* Si32P4O74 supercell representing PSG with Si/P = 8, reaction P=O + H2O → P(OH)-OH of one molecule with one P=O bond, at one 1.46 Å bond picked as typical, with the attacked P bonded to 4 O, and the double bond's O to 1 P, before the molecule comes: r2SCAN+rVV10 (remark: the glass is a bond-switching model) QTAIM charge of the attacked P center 3.77 e, atoms-in-molecules (AIM) charge of the double bond's oxygen -1.48 e
* borophosphosilicate glass (Si28B6P4O75, B:P:Si = 3:2:14), reaction P=O + H2O → P(OH)-OH of one molecule with one P=O bond, at one 1.45 Å bond picked for a low transition state, with the attacked P bonded to 4 O, and the double bond's O to 1 P, in the product: r2SCAN+rVV10 (remark: the glass is a bond-switching model) QTAIM charge of the attacked P center 3.78 e, atoms-in-molecules (AIM) charge of the double bond's oxygen -1.36 e, QTAIM charge of the molecule's O atom -1.40 e, AIM charge on the hydrogen atom being transferred 0.64 e